tetragonal TlBa2Nb3O10 (P4/mmm) was studied in r2SCAN, averaged at 300 K, where its average hole effective mass equals 2.18 m₀.